DFT results

[DFT (r2SCAN)] boron at the coincidence-lattice interface between Ru(0001) and the N-terminated (000-1) face of wurtzite-structure AlN, solute coverage 1 atom per 0.76 nm², 4:3 coincidence cell, 30° rotation, AlN strained 0.5% and 0.5% (remark: not checked against measurements; an idealized interface, with no sites tried inside the AlN): free-surface segregation energy (interstitial, bulk Ru reference, solute on the Ru fracture face, negative = binding) = -1.19 eV
[DFT (r2SCAN)] B at the Ru(0001)/Ti(0001) coincidence interface, A = 1.01 nm² per solute, coincidence lattice of 16:13 surface meshes, azimuthal rotation 13.9°, Ti strained by 2.2% and 2.2% (remark: not checked against measurements; an idealized interface, with no sites tried inside the Ti; the conductor would break within itself first): free-surface segregation energy (interstitial, bulk Ru reference, solute on the Ru fracture face, negative = binding) = -1.26 eV